Task: estimate the HSE06 result for Ba2HFBr2 (P-4m2).
Answer: calculated maximum gap around the Fermi energy 4.920 eV and calculated HOMO-LUMO gap 4.920 eV

Q: What does HSEsol+SOC give for a (11-20)-oriented surface of RhLa2Se (R-3m, no. 166) (film thickness 4.1 Å) (remark: doubtful: it includes the strain energy of another functional's geometry)?
A: The surface energy per unit area is 0.87 J m⁻².

Task: estimate the SCAN result for a (110)-oriented surface of Al2GeTe (I-42d, no. 122) (film thickness 6.3 Å) (remark: doubtful: it includes the strain energy of another functional's geometry).
Answer: surface energy per unit area 0.74 J m⁻²

Q: What does PBEsol give for Y6AsS5 (C2/m, no. 12)?
A: The shear sound speed (polycrystalline) is 3.172 km/s and the elastic Debye temperature θD is 381.9 K.

Task: estimate the PBEsol result for a (100)-oriented surface of InCu2Rh (I-4m2, no. 119) (film thickness 7.8 Å).
Answer: surface energy per unit area 1.66 J m⁻²

Q: What does SOGGA give for NaKCsI3 (C2/m, no. 12)?
A: The harmonic mean of the directional hole effective masses is 1.086 m_e.

Q: What does CHGNet 0.3.0 (machine-learned potential) give for ordered WAl0.75In0.25O4 (P-1, no. 2)?
A: The compression modulus is 178 GPa.

Q: What does HSE06 give for ZrPbO4 (I41md)?
A: The calculated energy band gap is 2.41 eV.

Q: What does PBEsol give for a (110)-oriented surface of Ru2TaTi3 (P4/mmm, no. 123) (film thickness 4.3 Å)?
A: The workfunction is 4.27 eV.

Task: estimate the PBEsol result for gallium-site silicon (Si_Ga) in MAX-phase GaMo2C (site fraction 1/8).
Answer: substitutional energy -0.11 eV

Task: estimate the HSE06 result for selenium-site sulfur (S_Se) in Pt2RbSe3 (R-3m, no. 166) (site fraction 1/12).
Answer: calculated maximum gap around the Fermi energy 1.714 eV and calculated HOMO-LUMO gap 1.714 eV

Task: estimate the MS1 result for a neutral native antimony interstitial (Sb_i) in SnAlZr10Sb4 (C2, no. 5) (vs. pure elements, 32 atoms/cell) (remark: doubtful: it includes the strain energy of another functional's geometry).
Answer: formation enthalpy 2.91 eV

Task: estimate the PBEsol result for InSb3Se6 (P21/m).
Answer: elastic Debye temperature θD 190.4 K

Q: What does PBEsol+DMFT give for a (110)-oriented surface of AlCoY2 (P4/mmm, no. 123) (film thickness 7.2 Å)?
A: The calculated energy band gap is 0.00 eV.

Task: estimate the PBEsol result for a (110)-oriented surface of AuSbTe (C2/c, no. 15) (film thickness 4.2 Å).
Answer: ionization potential (IP) 4.57 eV

Task: estimate the HSEsol result for the (100) surface of ScAlN2 (P4/nmm) (12.3 Å film).
Answer: ionization potential (IP) 4.49 eV

Q: What does PBEsol give for the (100) surface of La2AuCu (Pmn21) (9.3 Å film)?
A: The surface energy per unit area is 1.03 J m⁻².

Task: estimate the PBEsol+SOC result for a (100)-oriented surface of RuPrGe (P4/nmm, no. 129) (film thickness 4.2 Å).
Answer: workfunction 3.58 eV

Q: What does PBEsol give for ordered In0.8Ga0.2Te0.8Se0.2 (Imm2, no. 44)?
A: The electronic density of states near the Fermi level (within about 0.2 eV) is 0.471 states/eV per atom, the Voigt–Reuss–Hill shear modulus is 16.14 GPa, the Young's modulus (Voigt–Reuss–Hill average) is 43.68 GPa, the isotropic Poisson ratio (VRH) is 0.353, the polycrystalline longitudinal sound velocity is 3.240 km/s and the shear sound speed (polycrystalline) is 1.544 km/s.

Q: What does PBEsol give for a (110)-oriented surface of Rh2FeTi3 (P4/mmm, no. 123) (film thickness 8.2 Å)?
A: The surface energy per unit area is 2.32 J m⁻².

Q: What does PET-OMat-S (machine-learned potential) give for BaRuIrGe2 (I-4m2)?
A: The compression modulus is 60 GPa.

Q: What does PBEsol give for phosphorus-site arsenic (As_P) in ZnKP (P63/mmc, no. 194) (site fraction 1/8)?
A: The substitutional energy is 0.07 eV.

Task: estimate the r2SCAN result for silver-site platinum (Pt_Ag) (next to 8 Ag, 2 Al and 2 In) in ordered Ag3In0.5Al0.5 (P4/mmm, no. 123) (site fraction 1/24).
Answer: substitutional energy -0.93 eV

Task: estimate the rVV10 result for a neutral selenium vacancy (V_Se) (site 5 of 7) in ordered Hf0.5Zr0.5S0.25Se1.75 (P3m1, no. 156) (48-site supercell) (remark: doubtful: the moment doesn't fit the electron count, so bands are partly filled on this k-mesh).
Answer: net magnetic moment of the simulation cell (spin only) 1.151 μ_B and max. atomic spin moment ms 0.132 μ_B

Q: What does PBEsol give for aluminum-site tin (Sn_Al) (site 1 of 3) in Al10Cu4Ru (I4/mmm, no. 139) (site fraction 1/20)?
A: The electronic density of states near the Fermi level (within about 0.4 eV) is 0.368 states/eV per atom.

Q: What does EAM (force field) give for AuAgPt2W2 (Imma, no. 74)?
A: The volume is 16.4 Å³ per atom.

Task: estimate the v2-sregTM result for Au2Nb (P6/mmm, no. 191).
Answer: electronic density of states near the Fermi level (within about 0.4 eV) 0.375 states/eV per atom

Q: What does r2SCAN give for a (010)-oriented surface of AlAu2Pd3 (Cmmm, no. 65) (film thickness 6.2 Å)?
A: The electronic density of states near the Fermi level (within about 0.2 eV) is 0.296 states/eV per atom.

Task: estimate the PET-OMat-S (machine-learned potential) result for InGaAl2B2As6 (Pm).
Answer: volume 20.9 Å³ per atom

Task: estimate the r2SCAN+D3(BJ) result for BaO3 (Aea2).
Answer: ΔHf -1.56 eV/atom

Task: estimate the r2SCAN result for the (11-20) surface of Ca2BiS (R-3m) (6.0 Å film).
Answer: average nearest-neighbor distance ⟨dNN⟩ 2.861 Å, separation of the film's two opposite outermost atomic planes 4.088 Å and minimum atomic pair distance r_min 2.756 Å

Q: What does BEEF-vdW give for Ag3O (P-31m, no. 162)?
A: The electronic density of states near the Fermi level (within about 0.4 eV) is 0.232 states/eV per atom.